Simulation summary

r2SCAN gives LaIrSi-type BaPtAs a shear modulus of 24 GPa and a Young's modulus of 66 GPa.

r2SCAN gives TlIn6O9F3 (space group P1) a shear modulus of 50 GPa and a Young's modulus of 135 GPa.

r2SCAN gives Sc<sub>3</sub>Ni<sub>2</sub>Si<sub>2</sub>I (space group P6<sub>3</sub>/mmc, No. 194) a shear modulus of 38 GPa and a Young's modulus of 98 GPa.

r2SCAN predicts that perovskite CaRhO3 (space group Pnma) has a shear modulus of 60 GPa and a Young's modulus of 156 GPa.

r2SCAN gives FeGaAlSe<sub>4</sub> (space group I-4, No. 82) a shear modulus of 23 GPa and a Young's modulus of 58 GPa.

r2SCAN gives ScTi<sub>7</sub>N<sub>8</sub> (space group Fm-3m, No. 225) a shear modulus of 197 GPa and a Young's modulus of 481 GPa.

r²SCAN+rVV10 predicts that MgHgGeSiAsP3 (space group P1) has a shear modulus of 37 GPa and a Young's modulus of 95 GPa.

r2SCAN gives Sc<sub>6</sub>Ni<sub>15</sub>Si<sub>7</sub> (space group R-3m, No. 166) a shear modulus of 75 GPa and a Young's modulus of 196 GPa.

r²SCAN+D4 predicts that SbAsSeS<sub>2</sub> (space group P2<sub>1</sub>/c, No. 14) has a shear modulus of 13 GPa and a Young's modulus of 32 GPa.

r2SCAN predicts that EuY<sub>7</sub>Si<sub>7</sub>O<sub>24</sub>(PO<sub>4</sub>) (space group P1, No. 1) has a shear modulus of 57 GPa and a Young's modulus of 144 GPa.

r2SCAN gives MgAl<sub>2</sub>GeO<sub>6</sub> (space group R3, No. 146) a shear modulus of 137 GPa and a Young's modulus of 343 GPa.

r²SCAN+rVV10 predicts that Cs3Mg3CH3Br8 (space group Ama2) has a shear modulus of 9 GPa and a Young's modulus of 23 GPa.

r2SCAN gives lithium niobite (LiNbO<sub>2</sub>) (space group P-6m2, No. 187) a shear modulus of 94 GPa and a Young's modulus of 237 GPa.

r2SCAN predicts that HfTa<sub>2</sub>Co<sub>9</sub> (space group R-3m, No. 166) has a shear modulus of 84 GPa and a Young's modulus of 224 GPa.

r2SCAN predicts that LiSr<sub>2</sub>SiB<sub>3</sub>O<sub>9</sub> (space group P6<sub>3</sub>/m, No. 176) has a shear modulus of 102 GPa and a Young's modulus of 253 GPa.

r2SCAN predicts that BaIn2O4 (space group Fd-3m) has a shear modulus of 25 GPa and a Young's modulus of 69 GPa.

r²SCAN+rVV10 gives BeWH<sub>4</sub>CO<sub>4</sub> (space group P6<sub>3</sub>mc, No. 186) a shear modulus of 33 GPa and a Young's modulus of 90 GPa.

r2SCAN predicts that LiNi<sub>15</sub>Si<sub>6</sub>Te<sub>6</sub> (space group P-31m, No. 162) has a shear modulus of 30 GPa and a Young's modulus of 78 GPa.

r²SCAN+rVV10 gives Sr5N3 (space group C2/m) a shear modulus of 23 GPa and a Young's modulus of 56 GPa.

r2SCAN gives potassium disulfate (K<sub>2</sub>S<sub>2</sub>O<sub>7</sub>) (space group C2/c, No. 15) a shear modulus of 13 GPa and a Young's modulus of 33 GPa.

r²SCAN+rVV10 predicts that Cs<sub>7</sub>Zn<sub>12</sub>GaSe<sub>16</sub> (space group P1, No. 1) has a shear modulus of 16 GPa and a Young's modulus of 40 GPa.

r2SCAN predicts that Fe<sub>6</sub>GaGe (space group Fm-3m, No. 225) has a shear modulus of 69 GPa and a Young's modulus of 180 GPa.

r2SCAN predicts that SrB<sub>2</sub>S<sub>4</sub> (space group P2<sub>1</sub>/c, No. 14) has a shear modulus of 28 GPa and a Young's modulus of 71 GPa.

r²SCAN+U predicts that NiBO3 (space group R-3) has a shear modulus of 106 GPa and a Young's modulus of 265 GPa.